## C₈H₁₀N₄O₄ [P1̄, no. 2]
r²SCAN+rVV10 shifted to the HSE06 gap results
E_onset (direct absorption, α = 1/μm): 3.77 eV
calculated onset energy in excess of the band gap Eg: 0.03 eV
E_onset (direct absorption, α = 10/μm): 3.98 eV
α at 589 nm (direct transitions only): 0.00 per μm
theoretical maximum power conversion efficiency of a 0.5 μm thick solar cell from direct absorption: 0.4 %

## C₉H₇Mo₂N₇O₆ [P1̄, no. 2]
r²SCAN+rVV10 shifted to the HSE06 gap results
E_onset (direct absorption, α = 1/μm): 3.15 eV
calculated onset energy in excess of the band gap Eg: 0.16 eV
E_onset (direct absorption, α = 10/μm): 4.31 eV
α at 589 nm (direct transitions only): 0.00 per μm
theoretical maximum power conversion efficiency of a 0.5 μm thick solar cell from direct absorption: 1.6 %

## KSiF5 [Imm2]
r²SCAN shifted to the HSE06 gap results
E_onset (direct absorption, α = 1/μm): 9.91 eV
calculated onset energy in excess of the band gap Eg: 0.86 eV
E_onset (direct absorption, α = 10/μm): 10.89 eV
α at 589 nm (direct transitions only): 0.00 per μm
theoretical maximum power conversion efficiency of a 0.5 μm thick solar cell from direct absorption: 0.0 %

## LaI₃ (lanthanum iodide) [Cmcm, no. 63]
r²SCAN+rVV10 shifted to the HSE06 gap results
E_onset (direct absorption, α = 1/μm): 3.26 eV
calculated onset energy in excess of the band gap Eg: 0.61 eV
E_onset (direct absorption, α = 10/μm): 3.66 eV
α at 589 nm (direct transitions only): 0.00 per μm
theoretical maximum power conversion efficiency of a 0.5 μm thick solar cell from direct absorption: 2.5 %

## C₁₀H₁₆Ag₂I₄N₄ [P1̄, no. 2]
r²SCAN+rVV10 shifted to the HSE06 gap results
E_onset (direct absorption, α = 1/μm): 3.97 eV
calculated onset energy in excess of the band gap Eg: 0.18 eV
E_onset (direct absorption, α = 10/μm): 4.54 eV
α at 589 nm (direct transitions only): 0.00 per μm
theoretical maximum power conversion efficiency of a 0.5 μm thick solar cell from direct absorption: 0.0 %

## C₂₂H₂₀B₂F₈N₄ [P1̄, no. 2]
r²SCAN+rVV10 shifted to the HSE06 gap results
E_onset (direct absorption, α = 1/μm): 3.57 eV
calculated onset energy in excess of the band gap Eg: 0.07 eV
E_onset (direct absorption, α = 10/μm): 3.59 eV
α at 589 nm (direct transitions only): 0.00 per μm
theoretical maximum power conversion efficiency of a 0.5 μm thick solar cell from direct absorption: 1.0 %

## YAgOS [Pcca, no. 54]
r²SCAN shifted to the HSE06 gap results
E_onset (direct absorption, α = 1/μm): 3.33 eV
calculated onset energy in excess of the band gap Eg: 0.09 eV
E_onset (direct absorption, α = 10/μm): 3.72 eV
α at 589 nm (direct transitions only): 0.00 per μm
theoretical maximum power conversion efficiency of a 0.5 μm thick solar cell from direct absorption: 2.1 %

## CsRbNpCl6 [P-31c]
r²SCAN+rVV10 shifted to the HSE06 gap results
E_onset (direct absorption, α = 1/μm): 3.66 eV
calculated onset energy in excess of the band gap Eg: 0.05 eV
E_onset (direct absorption, α = 10/μm): 5.62 eV
α at 589 nm (direct transitions only): 0.00 per μm
theoretical maximum power conversion efficiency of a 0.5 μm thick solar cell from direct absorption: 0.4 %

## C₄H₇NO₂S [P2₁2₁2₁, no. 19]
r²SCAN+rVV10 shifted to the HSE06 gap results
E_onset (direct absorption, α = 1/μm): 5.93 eV
calculated onset energy in excess of the band gap Eg: 0.08 eV
E_onset (direct absorption, α = 10/μm): 6.64 eV
α at 589 nm (direct transitions only): 0.00 per μm
theoretical maximum power conversion efficiency of a 0.5 μm thick solar cell from direct absorption: 0.0 %

## Na₂UF₆ (sodium uranium fluoride) [P3̄, no. 147]
r²SCAN+U shifted to the HSE06 gap results
E_onset (direct absorption, α = 1/μm): 4.48 eV
calculated onset energy in excess of the band gap Eg: 0.77 eV
E_onset (direct absorption, α = 10/μm): 6.93 eV
α at 589 nm (direct transitions only): 0.00 per μm
theoretical maximum power conversion efficiency of a 0.5 μm thick solar cell from direct absorption: 0.0 %

## Rb₂KHgF₅ (rubidium potassium mercury fluoride) [Immm, no. 71]
r²SCAN shifted to the HSE06 gap results
E_onset (direct absorption, α = 1/μm): 5.76 eV
calculated onset energy in excess of the band gap Eg: 1.68 eV
E_onset (direct absorption, α = 10/μm): 5.93 eV
α at 589 nm (direct transitions only): 0.00 per μm
theoretical maximum power conversion efficiency of a 0.5 μm thick solar cell from direct absorption: 0.0 %

## K₂TeCl₆ [P2₁/c, no. 14]
r²SCAN shifted to the HSE06 gap + SOC results
E_onset (direct absorption, α = 1/μm): 3.37 eV
calculated onset energy in excess of the band gap Eg: 0.13 eV
E_onset (direct absorption, α = 10/μm): 3.50 eV
α at 589 nm (direct transitions only): 0.00 per μm
theoretical maximum power conversion efficiency of a 0.5 μm thick solar cell from direct absorption: 1.9 %

## TlAgSO₄ [P6₃, no. 173]
r²SCAN shifted to the HSE06 gap results
E_onset (direct absorption, α = 1/μm): 5.06 eV
calculated onset energy in excess of the band gap Eg: 0.31 eV
E_onset (direct absorption, α = 10/μm): 5.56 eV
α at 589 nm (direct transitions only): 0.00 per μm
theoretical maximum power conversion efficiency of a 0.5 μm thick solar cell from direct absorption: 0.0 %

## CaZrO₃ (calcium zirconium oxide) [R3̄, no. 148]
r²SCAN shifted to the HSE06 gap results
E_onset (direct absorption, α = 1/μm): 6.56 eV
calculated onset energy in excess of the band gap Eg: 0.03 eV
E_onset (direct absorption, α = 10/μm): 6.66 eV
α at 589 nm (direct transitions only): 0.00 per μm
theoretical maximum power conversion efficiency of a 0.5 μm thick solar cell from direct absorption: 0.0 %

## RaCa₂MgSi₂O₈ [P3̄, no. 147]
r²SCAN shifted to the HSE06 gap results
E_onset (direct absorption, α = 1/μm): 6.88 eV
calculated onset energy in excess of the band gap Eg: 0.21 eV
E_onset (direct absorption, α = 10/μm): 7.66 eV
α at 589 nm (direct transitions only): 0.00 per μm
theoretical maximum power conversion efficiency of a 0.5 μm thick solar cell from direct absorption: 0.0 %

## Na2FeCl4 [Pbam]
r²SCAN+U shifted to the HSE06 gap results
E_onset (direct absorption, α = 1/μm): 4.24 eV
calculated onset energy in excess of the band gap Eg: 0.17 eV
E_onset (direct absorption, α = 10/μm): 5.51 eV
α at 589 nm (direct transitions only): 0.00 per μm
theoretical maximum power conversion efficiency of a 0.5 μm thick solar cell from direct absorption: 0.0 %

## NaTlCaBr4 [Imma]
r²SCAN+rVV10 shifted to the HSE06 gap results
E_onset (direct absorption, α = 1/μm): 4.81 eV
calculated onset energy in excess of the band gap Eg: 0.18 eV
E_onset (direct absorption, α = 10/μm): 4.96 eV
α at 589 nm (direct transitions only): 0.00 per μm
theoretical maximum power conversion efficiency of a 0.5 μm thick solar cell from direct absorption: 0.0 %

## C17H11Cl2CuN3 [P-1]
r²SCAN+rVV10 shifted to the HSE06 gap results
E_onset (direct absorption, α = 1/μm): 3.01 eV
calculated onset energy in excess of the band gap Eg: 0.00 eV
E_onset (direct absorption, α = 10/μm): 3.99 eV
α at 589 nm (direct transitions only): 0.00 per μm
theoretical maximum power conversion efficiency of a 0.5 μm thick solar cell from direct absorption: 2.4 %

## Sr₂As₂O₇ [C2/m, no. 12]
r²SCAN shifted to the HSE06 gap results
E_onset (direct absorption, α = 1/μm): 5.83 eV
calculated onset energy in excess of the band gap Eg: 0.29 eV
E_onset (direct absorption, α = 10/μm): 6.63 eV
α at 589 nm (direct transitions only): 0.00 per μm
theoretical maximum power conversion efficiency of a 0.5 μm thick solar cell from direct absorption: 0.0 %

## Na₂HfTe₃O₁₂ [R3̄m, no. 166]
r²SCAN shifted to the HSE06 gap results
E_onset (direct absorption, α = 1/μm): 4.24 eV
calculated onset energy in excess of the band gap Eg: 0.76 eV
E_onset (direct absorption, α = 10/μm): 4.74 eV
α at 589 nm (direct transitions only): 0.00 per μm
theoretical maximum power conversion efficiency of a 0.5 μm thick solar cell from direct absorption: 0.0 %

## RbLaCdS₃ (rubidium lanthanum cadmium sulfide) [Cmcm, no. 63]
r²SCAN+rVV10 shifted to the HSE06 gap results
E_onset (direct absorption, α = 1/μm): 3.58 eV
calculated onset energy in excess of the band gap Eg: 0.06 eV
E_onset (direct absorption, α = 10/μm): 4.21 eV
α at 589 nm (direct transitions only): 0.00 per μm
theoretical maximum power conversion efficiency of a 0.5 μm thick solar cell from direct absorption: 0.9 %

## AgCrO₃F [C2/m, no. 12]
r²SCAN shifted to the HSE06 gap results
E_onset (direct absorption, α = 1/μm): 2.86 eV
calculated onset energy in excess of the band gap Eg: 0.08 eV
E_onset (direct absorption, α = 10/μm): 3.25 eV
α at 589 nm (direct transitions only): 0.00 per μm
theoretical maximum power conversion efficiency of a 0.5 μm thick solar cell from direct absorption: 5.9 %

## NaTlNiF₆ (sodium thallium nickel fluoride) [P3̄1c, no. 163]
r²SCAN+U shifted to the HSE06 gap results
E_onset (direct absorption, α = 1/μm): 4.25 eV
calculated onset energy in excess of the band gap Eg: 0.50 eV
E_onset (direct absorption, α = 10/μm): 4.91 eV
α at 589 nm (direct transitions only): 0.00 per μm
theoretical maximum power conversion efficiency of a 0.5 μm thick solar cell from direct absorption: 0.0 %

## TlCdClF₂ [P4mm, no. 99]
r²SCAN+rVV10 shifted to the HSE06 gap results
E_onset (direct absorption, α = 1/μm): 4.56 eV
calculated onset energy in excess of the band gap Eg: 0.90 eV
E_onset (direct absorption, α = 10/μm): 5.04 eV
α at 589 nm (direct transitions only): 0.00 per μm
theoretical maximum power conversion efficiency of a 0.5 μm thick solar cell from direct absorption: 0.0 %

## RbBa₂Ni₂F₁₁ (rubidium barium nickel fluoride) [I4/mmm, no. 139]
r²SCAN+U shifted to the HSE06 gap results
E_onset (direct absorption, α = 1/μm): 3.35 eV
calculated onset energy in excess of the band gap Eg: 0.12 eV
E_onset (direct absorption, α = 10/μm): 4.95 eV
α at 589 nm (direct transitions only): 0.00 per μm
theoretical maximum power conversion efficiency of a 0.5 μm thick solar cell from direct absorption: 1.5 %

## C12H16Cl2N2Si [P-1]
r²SCAN+rVV10 shifted to the HSE06 gap results
E_onset (direct absorption, α = 1/μm): 4.56 eV
calculated onset energy in excess of the band gap Eg: 0.04 eV
E_onset (direct absorption, α = 10/μm): 4.63 eV
α at 589 nm (direct transitions only): 0.00 per μm
theoretical maximum power conversion efficiency of a 0.5 μm thick solar cell from direct absorption: 0.0 %

## Ag₂Ni₃Cl₈ (silver nickel chloride) [C2/m, no. 12]
r²SCAN+U shifted to the HSE06 gap results
E_onset (direct absorption, α = 1/μm): 3.83 eV
calculated onset energy in excess of the band gap Eg: 0.27 eV
E_onset (direct absorption, α = 10/μm): 4.11 eV
α at 589 nm (direct transitions only): 0.00 per μm
theoretical maximum power conversion efficiency of a 0.5 μm thick solar cell from direct absorption: 0.3 %

## AcRhH₆ (actinium rhodium hydride) [R3̄m, no. 166]
r²SCAN shifted to the HSE06 gap results
E_onset (direct absorption, α = 1/μm): 3.39 eV
calculated onset energy in excess of the band gap Eg: 0.21 eV
E_onset (direct absorption, α = 10/μm): 3.45 eV
α at 589 nm (direct transitions only): 0.00 per μm
theoretical maximum power conversion efficiency of a 0.5 μm thick solar cell from direct absorption: 1.6 %

## BaMg₂O₃ (barium magnesium oxide) [Immm, no. 71]
r²SCAN shifted to the HSE06 gap results
E_onset (direct absorption, α = 1/μm): 5.21 eV
calculated onset energy in excess of the band gap Eg: 0.50 eV
E_onset (direct absorption, α = 10/μm): 5.86 eV
α at 589 nm (direct transitions only): 0.00 per μm
theoretical maximum power conversion efficiency of a 0.5 μm thick solar cell from direct absorption: 0.0 %

## CaMgO2 [Pmmn]
r²SCAN shifted to the HSE06 gap results
E_onset (direct absorption, α = 1/μm): 6.04 eV
calculated onset energy in excess of the band gap Eg: 0.09 eV
E_onset (direct absorption, α = 10/μm): 6.54 eV
α at 589 nm (direct transitions only): 0.00 per μm
theoretical maximum power conversion efficiency of a 0.5 μm thick solar cell from direct absorption: 0.0 %

## K₃Na(NO₃)₂ [P3̄m1, no. 164]
r²SCAN shifted to the HSE06 gap results
E_onset (direct absorption, α = 1/μm): 3.23 eV
calculated onset energy in excess of the band gap Eg: 0.22 eV
E_onset (direct absorption, α = 10/μm): 3.23 eV
α at 589 nm (direct transitions only): 0.00 per μm
theoretical maximum power conversion efficiency of a 0.5 μm thick solar cell from direct absorption: 1.2 %

## K3Dy2ErO6 [C2/m]
r²SCAN shifted to the HSE06 gap results
remark: 4f levels left out
E_onset (direct absorption, α = 1/μm): 5.75 eV
calculated onset energy in excess of the band gap Eg: 0.19 eV
E_onset (direct absorption, α = 10/μm): 5.88 eV
α at 589 nm (direct transitions only): 0.00 per μm
theoretical maximum power conversion efficiency of a 0.5 μm thick solar cell from direct absorption: 0.0 %